Computed values

GaAs (space group F-43m), under a constant hydrostatic pressure of 8 GPa, in tension along [111], other stresses relaxed, stress and strain counted from the hydrostatic state; r²SCAN; H(ε = 1%) − H(ε = 0) in tension 1.1 meV per atom; H(ε = 2.5%) − H(ε = 0) in tension 6.6 meV per atom; H(ε = 5%) − H(ε = 0) in tension 26.2 meV per atom; H(ε = 7.5%) − H(ε = 0) in tension 58.0 meV per atom; H(ε = 10%) − H(ε = 0) in tension 100.4 meV per atom; H(ε = 12.5%) − H(ε = 0) in tension 152.4 meV per atom
nickel monoaluminide (space group Pm-3m), stretched along [111] with all other stress components relaxed to a constant 8 GPa hydrostatic pressure, stress and strain in excess of their hydrostatic values; r²SCAN (remark: past the first instability in r2SCAN); H(ε = 15%) − H(ε = 0) in tension 182.6 meV per atom; H(ε = 17.5%) − H(ε = 0) in tension 230.1 meV per atom; H(ε = 20%) − H(ε = 0) in tension 278.6 meV per atom; H(ε = 22.5%) − H(ε = 0) in tension 327.7 meV per atom; H(ε = 25%) − H(ε = 0) in tension 376.8 meV per atom; H(ε = 27.5%) − H(ε = 0) in tension 425.5 meV per atom
iridium (space group Fm-3m), (111)[11-2] shear at a constant hydrostatic pressure of 8 GPa, other stress components relaxed, stress and strain relative to the hydrostatic state; r²SCAN (remark: past the first instability in r2SCAN); strain enthalpy ΔH at shear strain γ = 12.2% 127.5 meV per atom; strain enthalpy ΔH at shear strain γ = 14% 159.7 meV per atom; strain enthalpy ΔH at shear strain γ = 15.2% 182.8 meV per atom; strain enthalpy ΔH at shear strain γ = 17.5% 224.5 meV per atom; strain enthalpy ΔH at shear strain γ = 21% 282.3 meV per atom
indium phosphide (space group F-43m), stretched along [111] with all other stress components relaxed to a constant 8 GPa hydrostatic pressure, stress and strain in excess of their hydrostatic values; r²SCAN; H(ε = 1%) − H(ε = 0) in tension 0.9 meV per atom; H(ε = 2.5%) − H(ε = 0) in tension 5.6 meV per atom; H(ε = 5%) − H(ε = 0) in tension 22.3 meV per atom; H(ε = 7.5%) − H(ε = 0) in tension 50.2 meV per atom; H(ε = 10%) − H(ε = 0) in tension 89.0 meV per atom; H(ε = 12.5%) − H(ε = 0) in tension 137.8 meV per atom
GaN (space group P63mc), wurtzite structure, under a constant hydrostatic tension of 2 GPa, in tension along [2-1-10], other stresses relaxed, stress and strain counted from the hydrostatic state; r²SCAN; H(ε = 15%) − H(ε = 0) in tension 185.2 meV per atom; H(ε = 17.5%) − H(ε = 0) in tension 239.8 meV per atom; H(ε = 20%) − H(ε = 0) in tension 297.5 meV per atom; H(ε = 22.5%) − H(ε = 0) in tension 357.0 meV per atom; H(ε = 25%) − H(ε = 0) in tension 417.1 meV per atom; H(ε = 27.5%) − H(ε = 0) in tension 476.8 meV per atom
WSi2 (space group I4/mmm), C11b structure, under a constant hydrostatic pressure of 8 GPa, in tension along [001], other stresses relaxed, stress and strain counted from the hydrostatic state; r²SCAN; H(ε = 1%) − H(ε = 0) in tension 2.4 meV per atom; H(ε = 2.5%) − H(ε = 0) in tension 14.3 meV per atom; H(ε = 5%) − H(ε = 0) in tension 52.8 meV per atom; H(ε = 7.5%) − H(ε = 0) in tension 109.8 meV per atom
Ge (space group Fd-3m), under a constant hydrostatic tension of 2 GPa, in shear on (111) along [11-2], other stresses relaxed, stress and strain counted from the hydrostatic state; r²SCAN; strain enthalpy ΔH at shear strain γ = 21% 114.6 meV per atom; strain enthalpy ΔH at shear strain γ = 24.5% 146.8 meV per atom; strain enthalpy ΔH at shear strain γ = 28% 180.4 meV per atom; strain enthalpy ΔH at shear strain γ = 31.5% 214.3 meV per atom; strain enthalpy ΔH at shear strain γ = 35% 248.0 meV per atom; strain enthalpy ΔH at shear strain γ = 38.5% 281.7 meV per atom
rhodium (space group Fm-3m), relaxed shear on the (111) plane in the [11-2] direction at a fixed hydrostatic pressure of −2 GPa, stress and strain measured from equilibrium at that pressure; r²SCAN; strain enthalpy ΔH at shear strain γ = 1.4% 1.2 meV per atom; strain enthalpy ΔH at shear strain γ = 3.5% 7.2 meV per atom; strain enthalpy ΔH at shear strain γ = 7% 27.4 meV per atom; strain enthalpy ΔH at shear strain γ = 10.5% 57.5 meV per atom; strain enthalpy ΔH at shear strain γ = 12.2% 74.9 meV per atom; strain enthalpy ΔH at shear strain γ = 14% 93.0 meV per atom
tantalum (space group Im-3m), constant hydrostatic P = −2 GPa, tension ∥ [111], other σij relaxed, σ and ε referenced to the state under P alone; r²SCAN (remark: the structure may change to another form before the highest stress; past the first instability in r2SCAN); H(ε = 35%) − H(ε = 0) in tension 631.6 meV per atom; H(ε = 37.5%) − H(ε = 0) in tension 700.8 meV per atom; H(ε = 40%) − H(ε = 0) in tension 769.3 meV per atom; H(ε = 42.5%) − H(ε = 0) in tension 835.0 meV per atom
carbon (space group Fd-3m), constant hydrostatic P = −2 GPa, tension ∥ [111], other σij relaxed, σ and ε referenced to the state under P alone; r²SCAN; H(ε = 13.8%) − H(ε = 0) in tension 273.8 meV per atom; H(ε = 15%) − H(ε = 0) in tension 307.6 meV per atom
Ru (space group P63/mmc), under a constant hydrostatic tension of 2 GPa, in shear on (0001) along [1-100], other stresses relaxed, stress and strain counted from the hydrostatic state; r²SCAN; strain enthalpy ΔH at shear strain γ = 1.4% 1.6 meV per atom; strain enthalpy ΔH at shear strain γ = 3.5% 10.0 meV per atom; strain enthalpy ΔH at shear strain γ = 7% 39.0 meV per atom; strain enthalpy ΔH at shear strain γ = 10.5% 82.9 meV per atom; strain enthalpy ΔH at shear strain γ = 12.2% 108.0 meV per atom; strain enthalpy ΔH at shear strain γ = 14% 133.7 meV per atom
silicon (space group Fd-3m), stretched along [100] with all other stress components relaxed to a constant 4 GPa hydrostatic pressure, stress and strain in excess of their hydrostatic values; r²SCAN; H(ε = 1%) − H(ε = 0) in tension 0.9 meV per atom; H(ε = 2.5%) − H(ε = 0) in tension 5.3 meV per atom; H(ε = 5%) − H(ε = 0) in tension 21.6 meV per atom; H(ε = 7.5%) − H(ε = 0) in tension 48.9 meV per atom; H(ε = 10%) − H(ε = 0) in tension 87.3 meV per atom; H(ε = 12.5%) − H(ε = 0) in tension 136.5 meV per atom
CoSi2 (space group Fm-3m), fluorite-type structure, under a constant hydrostatic pressure of 8 GPa, in tension along [100], other stresses relaxed, stress and strain counted from the hydrostatic state; r²SCAN (remark: run without spin, though a magnetic state lies lower at the highest stress; past the first instability in r2SCAN); H(ε = 45%) − H(ε = 0) in tension 740.5 meV per atom; H(ε = 47.5%) − H(ε = 0) in tension 813.4 meV per atom; H(ε = 50%) − H(ε = 0) in tension 887.5 meV per atom; H(ε = 52.5%) − H(ε = 0) in tension 962.7 meV per atom; H(ε = 55%) − H(ε = 0) in tension 1038.6 meV per atom; H(ε = 57.5%) − H(ε = 0) in tension 1114.8 meV per atom
ruthenium aluminide (space group Pm-3m), constant hydrostatic P = −2 GPa, tension ∥ [111], other σij relaxed, σ and ε referenced to the state under P alone; r²SCAN (remark: run without spin, though a magnetic state lies lower at the highest stress; past the first instability in r2SCAN); H(ε = 15%) − H(ε = 0) in tension 182.8 meV per atom; H(ε = 17.5%) − H(ε = 0) in tension 228.2 meV per atom; H(ε = 20%) − H(ε = 0) in tension 273.1 meV per atom; H(ε = 22.5%) − H(ε = 0) in tension 316.9 meV per atom
copper (space group Fm-3m), stretched along [111] with all other stress components relaxed to a constant 8 GPa hydrostatic pressure, stress and strain in excess of their hydrostatic values; r²SCAN; H(ε = 1%) − H(ε = 0) in tension 1.0 meV per atom; H(ε = 2.5%) − H(ε = 0) in tension 5.8 meV per atom; H(ε = 5%) − H(ε = 0) in tension 22.0 meV per atom; H(ε = 7.5%) − H(ε = 0) in tension 47.2 meV per atom; H(ε = 10%) − H(ε = 0) in tension 79.6 meV per atom
titanium nitride (space group Fm-3m), relaxed shear on the (110) plane in the [1-10] direction at a fixed hydrostatic pressure of −2 GPa, stress and strain measured from equilibrium at that pressure; r²SCAN (remark: past the first instability in r2SCAN); strain enthalpy ΔH at shear strain γ = 14% 123.8 meV per atom; strain enthalpy ΔH at shear strain γ = 17.5% 181.6 meV per atom; strain enthalpy ΔH at shear strain γ = 21% 241.2 meV per atom; strain enthalpy ΔH at shear strain γ = 24.5% 299.6 meV per atom
tantalum nitride (space group P-6m2), WC-type phase, hydrostatically compressed to 4 GPa, then stretched along [2-1-10], other stresses kept at their preload values, stress and strain measured from the preloaded state; r²SCAN; H(ε = 15%) − H(ε = 0) in tension 339.1 meV per atom; H(ε = 17.5%) − H(ε = 0) in tension 436.4 meV per atom; H(ε = 20%) − H(ε = 0) in tension 538.5 meV per atom; H(ε = 22.5%) − H(ε = 0) in tension 642.9 meV per atom; H(ε = 25%) − H(ε = 0) in tension 747.1 meV per atom; H(ε = 27.5%) − H(ε = 0) in tension 848.2 meV per atom
molybdenum (space group Im-3m), stretched along [100] with all other stress components relaxed to a constant 8 GPa hydrostatic pressure, stress and strain in excess of their hydrostatic values; r²SCAN; H(ε = 1%) − H(ε = 0) in tension 2.0 meV per atom; H(ε = 2.5%) − H(ε = 0) in tension 12.3 meV per atom; H(ε = 5%) − H(ε = 0) in tension 47.1 meV per atom; H(ε = 7.5%) − H(ε = 0) in tension 100.1 meV per atom; H(ε = 10%) − H(ε = 0) in tension 166.3 meV per atom; H(ε = 12.5%) − H(ε = 0) in tension 239.9 meV per atom
tungsten (space group Im-3m), stretched along [111] with all other stress components relaxed to a constant 4 GPa hydrostatic pressure, stress and strain in excess of their hydrostatic values; r²SCAN; H(ε = 15%) − H(ε = 0) in tension 291.5 meV per atom; H(ε = 17.5%) − H(ε = 0) in tension 374.9 meV per atom; H(ε = 20%) − H(ε = 0) in tension 464.5 meV per atom; H(ε = 22.5%) − H(ε = 0) in tension 558.8 meV per atom; H(ε = 25%) − H(ε = 0) in tension 656.1 meV per atom; H(ε = 27.5%) − H(ε = 0) in tension 752.6 meV per atom
aluminum (space group Fm-3m), stretched along [111] with all other stress components relaxed to a constant 4 GPa hydrostatic pressure, stress and strain in excess of their hydrostatic values; r²SCAN (remark: past the first instability in r2SCAN); H(ε = 17.5%) − H(ε = 0) in tension 146.4 meV per atom; H(ε = 20%) − H(ε = 0) in tension 180.7 meV per atom; H(ε = 22.5%) − H(ε = 0) in tension 215.9 meV per atom; H(ε = 25%) − H(ε = 0) in tension 251.7 meV per atom; H(ε = 27.5%) − H(ε = 0) in tension 287.5 meV per atom; H(ε = 30%) − H(ε = 0) in tension 323.0 meV per atom